DFT results

Ga5BAs6 in Pmm2, neutral vacancy on the Ga sublattice (V_Ga) (site 3 of 3), 24-atom supercell, referenced to the pure elements | DFT-PBEsol (remark: doubtful) | energy of formation: 2.74 eV
AlGaAsSb in P3m1, neutral Sb self-interstitial (Sb_i), -2% biaxial strain in the (0001) plane of the ordered structure, 36-atom supercell, referenced to the pure elements | DFT (LDA) (remark: doubtful) | energy of formation: 2.89 eV
IrTiO4 in Cmmm, neutral vacancy on the Ir sublattice (V_Ir), 24-atom supercell, referenced to the pure elements | DFT-PBE | energy of formation: 3.02 eV
chalcopyrite zinc silicon arsenide, neutral Li at an interstitial site (Li_i), 32-atom supercell, referenced to the pure elements | PBEsol+D3(BJ) (remark: doubtful: it includes the strain energy of another functional's geometry) | energy of formation: 0.32 eV
SnPtCdLi in F-43m, neutral vacancy on the Pt sublattice (V_Pt), 32-atom supercell, referenced to the pure elements | MACE-MPA-0 (machine-learned potential) | energy of formation: 1.70 eV
WTiBi2O8 in C2, neutral vacancy on the O sublattice (V_O) (site 3 of 4), 24-atom supercell, referenced to the pure elements | DFT-PBE | energy of formation: 4.23 eV
Au6Cu in R-3m, neutral Cu vacancy, 28-atom cell, Cu-rich | DFT-PBE | energy of formation: 0.62 eV
boron subphosphide (B6P) in R-3m, neutral vacancy on the P sublattice (V_P), phosphorus-rich, 28 atoms/cell | MS2 (remark: doubtful: it includes the strain energy of another functional's geometry) | energy of formation: 7.01 eV